A free-standing 2.9 nm thick (110) film of Mo (space group Im-3m) (13 atomic layers) was studied in PBEsol on rescaled r²SCAN geometries (remark: this method missed its lab check on elements' work functions), where its work function Φ equals 4.67 eV.